Computed values

Calculations on the reaction O-H* + RuCp2 → O-Ru(C5H5)* + CpH (RuCp2 = bis(cyclopentadienyl)ruthenium) on hydroxyl-covered (-111) face of monoclinic-phase HfO2 with 2.3 singly coordinated and 2.3 bridging OH species per nm² (1.31 nm² supercell) with r²SCAN+rVV10 (remark: the reference surface relaxed to a lower form) yield a r(Ru–O) for the bond formed, product structure of 1.91 angstrom.
Calculations on tetrakis(tert-butoxo)hafnium adsorbed on a full inhibitor layer of butanethiol (bound by BuSH → C4H9S* + ½ H2; 6.1 per nm²) on clean W(110) surface (1.48 nm² supercell) with rev-vdW-DF2//r²SCAN+rVV10 (remark: not checked against measurements) yield a molecular adsorption energy, E(surface + molecule) − E(surface) − E(molecule) of -0.55 eV.
With r²SCAN+rVV10, we obtain for the reaction Ru(PhEt)(Et-chd) → Ru(PhEt)* + Et-chd (Ru(PhEt)(Et-chd) = (1-ethyl-1,4-cyclohexadiene)(ethylbenzene)ruthenium) on amorphous InGaZnO4 surface with an OH density of 6.9 nm⁻² (1.16 nm² supercell) (remark: not checked against measurements; one patch of a glass that a learned potential made; the slab has a lower form) a reaction energy from the separated reactants to the adsorbed products of -0.34 eV, a reaction energy including product desorption, relative to the separated reactants of 0.50 eV, a reaction energy between isolated reactants and isolated products, surface annealed of 0.14 eV and a by-product desorption energy of 0.83 eV.
Calculations on the reaction O-[C4H12NSi]* + Hf(NMe2)4 → O-Hf(NMe2)3* + [C4H12NSi]NMe2 (Hf(NMe2)4 = tetrakis(dimethylamido)hafnium) at a full inhibitor layer of bis(dimethylamino)dimethylsilane (bound by SiMe2(NMe2)2 + H* → SiC4H12N* + C2H7N; 2.8 per nm²) on OH-terminated wz-CoO(0001), 5.7 bridge-bonded OH per nm², a model for cobalt's native oxide (1.40 nm² supercell) with r²SCAN+rVV10 (remark: not checked against measurements; from a constrained structure, not a true saddle; other bonds change too) yield an apparent activation energy relative to the separated reactants of 3.87 eV and an activation barrier from the adsorbed state of 4.53 eV.